First-principles data

According to PET-MAD, in a cluster expansion on structures that the potential relaxed and DFT didn't, rhombohedral ZnBeSe2 in R3m (pair: Be Zn) (remark: not scaled to DFT) has an antisite fraction at 1000 K (MLIP cluster expansion scaled to DFT) of 50 % and an ordering energy from an MLIP-based cluster expansion, scaled to DFT of -16 meV per atom.